Na2Cu2Si4O11 (P-1) by DFT-r2SCAN => m*_DOS (electrons) 12 m_0, effective density of states in the conduction band at 300 K 1.1e+21 cm⁻³, E(next same-spin CB) − E(lowest CB) 2.00 eV, hole mass 4.8 m_0, valence band DOS mass 8.8 m_0, valence-band effective DOS at 300 K 6.6e+20 cm⁻³